[HSE06] Ti2V3Cr (space group R-3m) (remark: without LO-TO splitting): highest-frequency Γ mode without LO–TO splitting = 303 cm-1
[SevenNet-l3i5 (machine-learned potential)] NiGe (space group P4/nmm), lattice fixed to that of NiSi (remark: without LO-TO splitting): highest-frequency Γ mode without LO–TO splitting = 343 cm-1
[r2SCAN] Al4NAs3 (space group Amm2), under biaxial strain of +3% in the (010) plane (remark: without LO-TO splitting): highest-frequency Γ mode without LO–TO splitting = 556 cm-1
[HSE06] BaSr2SnO (space group P4/mmm) (remark: without LO-TO splitting): highest-frequency Γ mode without LO–TO splitting = 246 cm-1
[r2SCAN] BaCaBeSb2 (space group Cmc21), under biaxial strain of -0.8% in the (100) plane (remark: without LO-TO splitting): highest-frequency Γ mode without LO–TO splitting = 365 cm-1
[HSE06] ilmenite-type MnSnO3 (remark: not the ground state; without LO-TO splitting): highest-frequency Γ mode without LO–TO splitting = 631 cm-1
[MACE-MPA-0+D3(BJ) (machine-learned potential)] K2Cu2SSe (space group Amm2) (remark: without LO-TO splitting): highest-frequency Γ mode without LO–TO splitting = 413 cm-1
[r2SCAN+D3(BJ)] PtN2O2 (space group R-3m), pressurized to 3 GPa (remark: without LO-TO splitting): highest-frequency Γ mode without LO–TO splitting = 2425 cm-1